- Cs4Te2Se3S (space group Pm, #6): r²SCAN+rVV10 formation energy -1.03 eV per atom
- Bi3Pb4 (space group P63/m, #176): r²SCAN+rVV10 formation energy 0.06 eV per atom